{"compound": "ordered Zr₀.₂₅Hf₀.₇₅Si", "space_group": "#47", "method": "PET-OMat-S (machine-learned potential)", "formation energy per atom [eV/atom]": -0.5}
{"compound": "ReRu₉", "space_group": "#187", "method": "GFN1-xTB (tight binding)", "average volume per atom [Å³/atom]": 14}
{"compound": "ordered CuSn₀.₅Ge₀.₅O₃", "space_group": "#146", "method": "DFT (PBEsol)", "largest atomic spin magnetic moment [μ_B]": 0.653}
{"compound": "ordered Cd₀.₅Zn₀.₅O", "space_group": "#156", "method": "DFT (PBEsol)", "remark": "without LO-TO splitting", "highest optical phonon frequency at Γ [cm-1]": 535}